DFT results

compound, symmetry, theory, density of states within about 0.2 eV of the Fermi level [states/eV per atom]
PdNi4AlP, P4/mmm, rVV10, 0.209